Calculated properties

GGA-PBEsol predicts that Sc3Ta2N6 in C2/m has a square-wire resistivity ρ (w = 8 nm, T = 300 K) of 67.6 μΩ-cm.

GGA-PBEsol predicts that ScMgCd2 in Fm-3m has a square-wire resistivity ρ (w = 8 nm, T = 300 K) of 20.5 μΩ-cm.

GGA-PBEsol gives Pd3PbBiS2 in R-3m a square-wire resistivity ρ (w = 8 nm, T = 300 K) of 49.8 μΩ-cm.

GGA-PBEsol predicts that YbPb in P4/mmm has a square-wire resistivity ρ (w = 8 nm, T = 300 K) of 17.5 μΩ-cm.